First-principles data

monoclinic hafnium dioxide, substitutional La impurity at the Hf site neighboring a substitutional Si impurity at the Hf site, q = 0, S = 1/2, approximately C1 symmetry
functional: r²SCAN on HSE06 geometries
remark: a lower, rearranged state exists
total spin population on the Hf atoms: -0.02 electrons
total spin population on the La atoms: 0.01 electrons
total spin population on the O atoms: 1.02 electrons
total spin population on the Si atoms: 0.00 electrons

HfZrO4 (space group Pc), N on O's site next to Sc on Hf's site, polar orthorhombic phase, Hf and Zr in alternate (001) planes, charge +3, spin 1/2, on the O site with 2 Hf and 1 Zr at a mean 2.11 Å, about C1 symmetry
functional: PBEsol on HSE06 geometries
total spin population on the Hf atoms: 0.01 electrons
total spin population on the N atoms: 0.50 electrons
total spin population on the O atoms: 0.45 electrons
total spin population on the Sc atoms: 0.02 electrons
total spin population on the Zr atoms: 0.02 electrons